| Compound | Case | Method | Remark | Result |
|---|---|---|---|---|
| freestanding (101)-oriented monoclinic HfO₂ (P21/c) thin film with a thickness of 3 cation layers | unpassivated | r2SCAN+rVV10 | not checked against measurements; the film left that phase as it relaxed, and what it became depends on the search | ⟨q_Bader⟩ of cations in cation layer 1 (surface layer = 1, average of both faces) 2.55 e; ⟨q_Bader⟩ of cations in cation layer 2 (surface layer = 1, average of both faces) 2.62 e |
| freestanding ZrO₂ membrane with (110) faces and 8 cation layers, derived from the polar oIII polymorph (Pca2_1) | substitutions of 2 N for 3 O on both sides, 1 per 37 Å² cell on each, polar c-axis | r2SCAN+rVV10 | not checked against measurements | ⟨q_Bader⟩ of cations in cation layer 1 (surface layer = 1, average of both faces) 2.47 e; ⟨q_Bader⟩ of cations in cation layer 2 (surface layer = 1, average of both faces) 2.57 e; ⟨q_Bader⟩ of cations in cation layer 3 (surface layer = 1, average of both faces) 2.67 e; ⟨q_Bader⟩ of cations in cation layer 4 (surface layer = 1, average of both faces) 2.68 e |
| a free-standing (001) film of 3 cation layers cut from polar orthorhombic (Pca21) Hf0.5Zr0.5O2 | polar axis c, Hf and Zr in alternate planes, bare | r2SCAN+rVV10 | not checked against measurements; it may have no barrier to the lower form; only metastable | average net cation charge from Bader analysis in cation layer 1, counted from the face with positive bound charge 2.58 e; average net cation charge from Bader analysis in cation layer 2, counted from the face with positive bound charge 2.66 e; average net cation charge from Bader analysis in cation layer 3, counted from the face with positive bound charge 2.60 e |